Computed values

crystal  space group  system  method  remark  result
zinc-blende SiGe  F-43m  P on Si's site next to a vacancy of Si, an ordered alloy, net spin 1 μB at charge 0 and 2 μB at charge -1  HSE  the spin is unsure; the same atoms are lower as another defect; from an extrapolated curve; such barriers missed their lab check, and real ones can be far lower  classical activation energy for electron capture at charge 0, from the CC diagram 0.47 eV
gas-phase dissociative electron attachment e⁻ + MoF5(hmds) → MoF4(hmds)⁻ + F  -  hmds: bis(trimethylsilyl)amido  ωB97M-V//ωB97X-D3(BJ)  not checked against measurements  reaction threshold energy from thermochemistry at 0 K 0.39 eV